Computed values

Crystal & Symmetry & Case & Method & Remark & Result \\
\hline
intermetallic TiAgCuAl & #99 & - & GGA-PBEsol & - & density of states N(E) averaged over approximately EF ± 0.2 eV 0.695 states/eV per atom; average Fermi velocity 3.616 10⁵ m/s \\
intermetallic VFe4Au & #216 & neutral Fe monovacancy (v_Fe), 24-atom cell & r²SCAN & doubtful & density of states N(E) averaged over approximately EF ± 0.4 eV 0.611 states/eV per atom; spin polarization around the Fermi energy -49.36 %; M_tot per cell 28.63 Bohr magnetons; largest single-site spin moment (m_max) 2.864 Bohr magnetons \\
Ca3Y & P4/nmm & (101) surface, 11.1 Å film & HISS & - & E_vac − EF 2.76 eV \\
LiLa2ReO6 (lithium lanthanum rhenium oxide) & #14 & (010) surface, 5.7 Å film & GGA-PBEsol & - & surface energy per unit area 1.07 J m-2 \\
BaSr3S4 & P63/mmc & - & LDA & - & mh* (harmonic average over directions) 0.437 m_e \\
ZnHg2SeTe2 & #156 & neutral Hg monovacancy (VHg) (next to 1 Se and 3 Te), 24-atom cell, from the pure elements & optB88-vdW & doubtful: it includes the strain energy of another functional's geometry & defect formation enthalpy ΔHf 0.46 eV \\
BaCu8P4 (barium copper phosphide) & #2 & Cu-site Zn (ZnCu) (11-fold site), 1 in 16 & HSE06 & - & density of states N(E) averaged over approximately EF ± 0.4 eV 0.209 states/eV per atom \\
HfMoSn2Se8 & C2/m & sheet, 2 layers & rVV10 & not the ground state; doubtful: the cells may differ in a second way, such as a distortion that only some of them made, so their differences needn't come from the stated change & total magnetic moment per atom 0.05 μB/atom \\
FrLuS2 (francium lutetium sulfide) & - & (11-20)-oriented film, about 8 Å thick (on the ordered crystal's own axes), with Cs for the outermost Fr & SG4 & - & ionisation energy 4.08 eV \\
intermetallic Sc3PdNi2 & #123 & (101) surface, 12.0 Å film & rMS-RPBEl & - & density of states N(E) averaged over approximately EF ± 0.2 eV 0.704 states/eV per atom \\
cubic elpasolite InKCs2Cl6 & - & (110) surface, 15.4 Å film & r²SCAN & - & EA 2.82 eV \\
GaAgNaBO4 & #82 & - & GGA-PBEsol & - & ε(0) 9.4 \\
intermetallic Cr2Co3Ir3 & #69 & - & r²SCAN & doubtful & total magnetic moment per atom 0.11 μB/atom \\
Pt6Ga8Ge (platinum gallium germanide) & #148 & (10-11) surface, 11.8 Å film & r2SCAN+SOC & - & density of states N(E) averaged over approximately EF ± 0.2 eV 0.317 states/eV per atom \\
La2Ag2SiSn & P3m1 & (11-20) surface, 9.3 Å film & WC & doubtful & E_vac − EF 3.52 eV \\
intermetallic IrRh3Cu3 & #176 & neutral Rh monovacancy (VRh), 28-atom cell & GGA-PBEsol & - & density of states N(E) averaged over approximately EF ± 0.4 eV 1.036 states/eV per atom \\
NiCu5Al6 & Cmmm & (010) surface, 6.2 Å film & HSE12s & - & E_vac − EF 4.67 eV \\
intermetallic Ta3Mo5 & #65 & neutral Mo antisite on the Ta site (MoTa) (site 1 of 2), 32-atom cell, Mo-rich & r2SCAN+SOC & doubtful: it includes the strain energy of another functional's geometry & defect formation enthalpy ΔHf -0.13 eV \\
intermetallic IrIn & #12 & (010) surface, 6.7 Å film & r²SCAN & - & E_vac − EF 4.69 eV \\
Co2CaB2N & #139 & (100) surface, 6.9 Å film & r²SCAN & doubtful & spin polarization around the Fermi energy -6.41 % \\
Ti3Se (titanium selenide) & #82 & - & HSE06 & doubtful: it includes the strain energy of another functional's geometry & formation energy per atom -0.72 eV/atom \\
intermetallic ZrPd2Al5 & #139 & (100) surface, 4.1 Å film & r²SCAN & - & calculated bandgap energy 0.00 eV \\
intermetallic MgYPd2 & #123 & - & PET-OMat-S (machine-learned potential) & - & Hill shear modulus 28.63 GPa; Young's modulus (Voigt–Reuss–Hill average) 77.18 GPa; elastic stiffness constant C11 107.0 GPa; elastic stiffness constant C12 71.11 GPa; elastic stiffness constant C13 71.84 GPa; elastic stiffness constant C33 119.7 GPa \\
ScTeSe & #63 & (010) surface, 21.7 Å film & HSE06 & doubtful & density of states N(E) averaged over approximately EF ± 0.2 eV 0.413 states/eV per atom \\
Ga2MgS2Te2 & #1 & - & HSE06 & - & calculated bandgap energy 2.64 eV \\
CdIn2S2Se2 & C2 & Pb substituting for In (site 1 of 2), 1 in 10 & HISS & - & calculated occupied-unoccupied gap 0.814 eV; M_tot per cell 1 Bohr magnetons; largest single-site spin moment (m_max) 0.191 Bohr magnetons \\
Heusler Co2MnGe & - & Co-site Ti (TiCo), 1 in 16 & r²SCAN & doubtful: it includes the strain energy of another functional's geometry & energy of substitution 0.73 eV \\
BiGaO3 (bismuth gallium oxide) & #14 & (001) surface, 7.5 Å film & mBEEF & - & calculated Eg^dir 3.624 eV \\
Co2Pt5Ni3 & C2/m & (100) surface, 12.2 Å film & GGA-PBEsol & - & surface energy per unit area 2.59 J m-2 \\
Tl2TeCl4Br2 & I4/m & - & GLLB-SC & doubtful & effective mass of electrons 1.04 m_e \\
AcHO2 & #4 & Ac-site Sc (ScAc), 1 in 8 & HSE06 & - & calculated largest gap near EF 4.989 eV; calculated occupied-unoccupied gap 4.989 eV \\
intermetallic ScHfCu & - & (100)-oriented film, about 8 Å thick, with Au for the outermost Cu & LDA & doubtful & E_vac − EF 3.78 eV \\